## reaction Co(iPr-dad)2* → Co(CH3CH(CH3)NCHCNCH(CH3)CH3)(iPr-dad)* + H* on Co/Si-terminated CoSi(100) precovered with 3.8 I per nm², 1.56 nm² cell, iPr-dad: 1,4-diisopropyl-1,4-diazabutadiene
rev-vdW-DF2 results
remark: this method missed its lab check on clean surfaces' barriers; the search may have missed a lower arrangement of the layer
activation barrier from the adsorbed reactant: 0.87 eV

## hexagonal lanthana, Sc(La) defect, charge +1, spin 1/2, about Cs symmetry, nucleus: La with 7 O at 2.33 to 2.71 Å, 5.25 Å from the atom with the most spin, mean of 2 alike
PBEsol on HSE06 geometries results
remark: the isotropic part lacks core polarization
isotropic ¹³⁹La hyperfine coupling a: -3.55 MHz
axial ¹³⁹La hyperfine coupling b (A∥ = a + 2b): 3.13 MHz

## elementary step MoBr₄(ads) + Si(ads) → MoBr₃(ads) + SiBr(ads) on Si-terminated hexagonal MoSi₂(101̄1)
r2SCAN+rVV10//rev-vdW-DF2 results
remark: this method puts whole depositions too far uphill; the surface itself rearranges
reaction energy (each species adsorbed separately): -0.20 eV

## baddeleyite (zirconium dioxide), (Hf(Zr) + Si(Zr)) complex, charge -1, C1 symmetry, local vibrational mode: the highest of 2, mainly a stretch of O-Si
RPBE at r2SCAN's lattice results
remark: its lab check passed, but had no case like this
harmonic wavenumber: 828 cm-1

## third transition state in the aqueous cleavage of the Si-H bond of Si(SiH3)2(OH)-H (a cluster model of silicon) by OH⁻ with N(CH3)4⁺, 3 further explicit waters, etchant at 1 mol/L, its parts already together, associative path; at this point: H transfer
B3LYP-D4/C-PCM results
Si-H distance (bond to the leaving group): 3.380 Å
magnitude of the imaginary frequency: 629 cm-1

## intermediate state in Sc-N bond cleavage by HCl(aq) in ScN modeled as the cluster ScCl₂(H₂O)-NHSc(OH)₂(H₂O), 3 further explicit waters, etchant at 1 mol/L, its parts already together, a path on which the metal first binds the new group; at this point: with the bond whole and a new group other than water on the metal
B3LYP-D4/C-PCM results
Sc-N distance (bond to the leaving group): 2.214 Å

## the first intermediate in the aqueous cleavage of the Si-Si bond of SiH(SiH3)2-SiH3 (a cluster model of silicon) by HF2⁻, 2 further explicit waters, etchant at 1 mol/L, associative path; at this point: adduct
ωB97M-V/SMD//B3LYP-D4 results
Si-Si Wiberg bond order (bond to the leaving group): 0.80
intrinsic atomic orbital charge on the central Si: 0.35 e
intrinsic atomic orbital charge on the leaving Si: 0.18 e
Si-F Wiberg bond order (new bond): 0.26

## tetragonal tungsten disilicide (I4/mmm), rhenium diffusion via vacancies, substituting for W, as a complex with a vacant W site
optB86b-vdW on r2SCAN geometries results
remark: the same calculation in r2SCAN missed its lab check; may not be converged with the cell's size; a structure wasn't relaxed in its final electronic state; an upper bound
activation energy of diffusion at a fixed vacancy concentration: 6.48 eV

## surface reaction AlF(ads) + H(ads) → Al(ads) + HF(ads) on Al/Ru-terminated RuAl(110)
RPBE//rev-vdW-DF2 results
remark: this method puts whole depositions too far uphill
reaction energy (each species adsorbed separately): 2.33 eV

## polar Pca2_1 Hf₀.₅Zr₀.₅O₂(001) slab between the Ti faces of two TiN(111) electrodes shorted together, 8 cation planes thick, ordered alloy, rock-salt TiN strained to fit the film, abrupt single-domain model, polarization counted from cubic fluorite, with W in place of the metal of the electrode's first plane at its top interface
LDA on r2SCAN+rVV10 geometries results
remark: not checked against measurements; such voltages were far off in lab checks, mostly with the wrong sign
built-in voltage (top electron barrier minus bottom, at zero displacement field): 0.69 V

## hexagonal cobalt (P6₃/mmc), decohesion at a (0001) layer of interstitial boron atoms, B areal density 4.78 nm⁻², i.e. 1 per 4 in-plane primitive cells, uncharged cell, interlayer spacing 1.98 Å at the cut
PBEsol results
rigid separation energy (at a rigid opening of 2.2 Å): 5.022 J/m²
rigid separation energy (rigidly separated, far apart): 5.366 J/m²

## MoC (P-6m2), (10-10) surface, WC-type structure, 17.7 Å slab, with a stepped cut in a cell of 5.64 × 5.82 Å
r2SCAN results
work function (the lower of its 2 distinct values): 4.92 eV
work function (the higher of its 2 distinct values): 5.22 eV